Q: What does PET-OMAD-S (machine-learned potential) give for TiRu3 [Pm-3m]?
A: The longitudinal speed of sound in a polycrystal is 6.032 km/s, the transverse speed of sound in a polycrystal is 3.006 km/s and the elastic Debye temperature is 419.2 K.

Q: What does PBEsol give for SnPbAgLiS2Se2 [P1, #1]?
A: The longitudinal speed of sound in a polycrystal is 2.906 km/s, the transverse speed of sound in a polycrystal is 1.477 km/s and the elastic Debye temperature is 170.4 K.

Task: estimate the PBEsol result for Fe3NiB2 [Fmm2].
Answer: longitudinal speed of sound in a polycrystal 7.399 km/s, transverse speed of sound in a polycrystal 4.053 km/s and elastic Debye temperature 655.4 K

Q: What does HISS give for ordered CuIn0.5Al0.5Se0.5S1.5 [P1, #1]?
A: The longitudinal speed of sound in a polycrystal is 5.099 km/s, the transverse speed of sound in a polycrystal is 2.661 km/s and the elastic Debye temperature is 323.2 K.

Task: estimate the PBEsol result for CuAgZr4 [Cmmm, #65].
Answer: longitudinal speed of sound in a polycrystal 4.793 km/s, transverse speed of sound in a polycrystal 2.388 km/s and elastic Debye temperature 295.3 K

Task: estimate the r2SCAN result for AgInGeTe3S [P1].
Answer: longitudinal speed of sound in a polycrystal 2.880 km/s, transverse speed of sound in a polycrystal 1.569 km/s and elastic Debye temperature 164.0 K

Q: What does PBEsol give for ordered Y2Sc0.5In0.5N3 [Pm, #6]?
A: The longitudinal speed of sound in a polycrystal is 7.215 km/s, the transverse speed of sound in a polycrystal is 4.244 km/s and the elastic Debye temperature is 587.4 K.

Q: What does PBEsol give for NbTiGe2Si2 [F222, #22]?
A: The longitudinal speed of sound in a polycrystal is 6.981 km/s, the transverse speed of sound in a polycrystal is 4.272 km/s and the elastic Debye temperature is 571.0 K.

Q: What does PBEsol give for CdZnRb2OSe2 [Cm, #8]?
A: The longitudinal speed of sound in a polycrystal is 3.152 km/s, the transverse speed of sound in a polycrystal is 1.792 km/s and the elastic Debye temperature is 202.9 K.

Task: estimate the PET-OMAD-S (machine-learned potential) result for In2Ni6N [Fm-3m, #225].
Answer: longitudinal speed of sound in a polycrystal 4.896 km/s, transverse speed of sound in a polycrystal 2.229 km/s and elastic Debye temperature 329.1 K

Q: What does PET-OMat-S (machine-learned potential) give for Ga2Al4InP7 [Cm]?
A: The longitudinal speed of sound in a polycrystal is 6.544 km/s, the transverse speed of sound in a polycrystal is 3.753 km/s and the elastic Debye temperature is 445.8 K.

Task: estimate the MACE-MPA-0 (machine-learned potential) result for SrLaAgIn [F-43m].
Answer: longitudinal speed of sound in a polycrystal 3.228 km/s, transverse speed of sound in a polycrystal 1.772 km/s and elastic Debye temperature 188.2 K

Task: estimate the PBEsol result for manganese diantimonide [I4/mcm, #140].
Answer: longitudinal speed of sound in a polycrystal 3.663 km/s, transverse speed of sound in a polycrystal 1.936 km/s and elastic Debye temperature 238.5 K

Task: estimate the GAM result for CoMnZrGe [F-43m, #216].
Answer: longitudinal speed of sound in a polycrystal 6.203 km/s, transverse speed of sound in a polycrystal 3.597 km/s and elastic Debye temperature 498.1 K

Q: What does PBEsol give for ordered TaPTe0.25Se0.75 [C2, #5] (remark: doubtful: it relaxed to a cell whose proportions differ from the given one's by over 8%)?
A: The longitudinal speed of sound in a polycrystal is 4.987 km/s, the transverse speed of sound in a polycrystal is 2.839 km/s and the elastic Debye temperature is 361.7 K.

Q: What does PBEsol give for CoCa2O3 [Immm, #71]?
A: The longitudinal speed of sound in a polycrystal is 7.334 km/s, the transverse speed of sound in a polycrystal is 4.233 km/s and the elastic Debye temperature is 614.2 K.

Q: What does PBEsol give for GaCuSeS [Cc, #9]?
A: The longitudinal speed of sound in a polycrystal is 4.915 km/s, the transverse speed of sound in a polycrystal is 2.578 km/s and the elastic Debye temperature is 317.2 K.

Task: estimate the PBEsol result for Ni2Pt2Cr [C2/m, #12] (remark: not the ground state).
Answer: longitudinal speed of sound in a polycrystal 5.176 km/s, transverse speed of sound in a polycrystal 2.774 km/s and elastic Debye temperature 397.8 K

Task: estimate the PET-OMat-S (machine-learned potential) result for Lu6AlGaN2 [Fm-3m].
Answer: longitudinal speed of sound in a polycrystal 4.402 km/s, transverse speed of sound in a polycrystal 2.706 km/s and elastic Debye temperature 329.0 K

Task: estimate the PBEsol result for ordered BaAl0.5Ga1.5Se4 [Pm, #6].
Answer: longitudinal speed of sound in a polycrystal 3.286 km/s, transverse speed of sound in a polycrystal 1.855 km/s and elastic Debye temperature 202.2 K

Q: What does PBEsol give for Ni5Ag [Pmmm, #47]?
A: The longitudinal speed of sound in a polycrystal is 5.551 km/s, the transverse speed of sound in a polycrystal is 2.834 km/s and the elastic Debye temperature is 419.1 K.

Task: estimate the PBEsol result for ordered CuAl0.5In0.5W2O8 [C2, #5].
Answer: longitudinal speed of sound in a polycrystal 5.335 km/s, transverse speed of sound in a polycrystal 2.681 km/s and elastic Debye temperature 402.9 K

Task: estimate the MACE-MPA-0 (machine-learned potential) result for CaTiZnGa [F-43m].
Answer: longitudinal speed of sound in a polycrystal 3.924 km/s, transverse speed of sound in a polycrystal 1.654 km/s and elastic Debye temperature 207.0 K

Task: estimate the PBEsol result for AgAu2Cu2 [C2/c, #15].
Answer: longitudinal speed of sound in a polycrystal 3.752 km/s, transverse speed of sound in a polycrystal 1.462 km/s and elastic Debye temperature 200.9 K

Task: estimate the PBEsol result for ordered SrZnGe0.5Sn0.5 [P-6m2, #187].
Answer: longitudinal speed of sound in a polycrystal 4.053 km/s, transverse speed of sound in a polycrystal 2.438 km/s and elastic Debye temperature 272.6 K

Q: What does PET-OMat-S (machine-learned potential) give for CaScZn4 [F-43m]?
A: The longitudinal speed of sound in a polycrystal is 4.375 km/s, the transverse speed of sound in a polycrystal is 2.364 km/s and the elastic Debye temperature is 297.1 K.

Q: What does PBEsol give for FeSi [Pm-3m]?
A: The longitudinal speed of sound in a polycrystal is 7.930 km/s, the transverse speed of sound in a polycrystal is 4.299 km/s and the elastic Debye temperature is 658.4 K.
Experimentally, FeSi (B20, P213) has a Debye temperature of 680 K (from elastic constants).

Q: What does PET-OMAD-S (machine-learned potential) give for coloradoite (mercuric telluride)?
A: The longitudinal speed of sound in a polycrystal is 2.497 km/s, the transverse speed of sound in a polycrystal is 1.052 km/s and the elastic Debye temperature is 108.6 K.
When it is measured, the longitudinal speed of sound is 2.76 km/s (298 K) and the Debye temperature is 141.5 K.

Task: estimate the PBEsol result for ordered Ta0.5Nb0.5Co2B2 [Cmmm, #65].
Answer: longitudinal speed of sound in a polycrystal 7.637 km/s, transverse speed of sound in a polycrystal 4.450 km/s and elastic Debye temperature 695.8 K

Task: estimate the PBEsol result for WVNb [Imma, #74].
Answer: longitudinal speed of sound in a polycrystal 5.551 km/s, transverse speed of sound in a polycrystal 2.789 km/s and elastic Debye temperature 370.1 K

Q: What does PET-OMAD-S (machine-learned potential) give for InCa3O [Pm-3m, #221]?
A: The longitudinal speed of sound in a polycrystal is 5.115 km/s, the transverse speed of sound in a polycrystal is 3.019 km/s and the elastic Debye temperature is 353.6 K.

Task: estimate the PBEsol result for GaZn3Ti2 [Pmm2, #25].
Answer: longitudinal speed of sound in a polycrystal 5.861 km/s, transverse speed of sound in a polycrystal 3.503 km/s and elastic Debye temperature 471.1 K